Calculated properties

At the HSE06 level, an O dopant on a N site neighboring a B vacancy in BN (F-43m) (remark: v_B(-3) may not be converged) shows a binding energy (positive if they attract) (Fermi level at the conduction band's bottom) of 3.39 eV.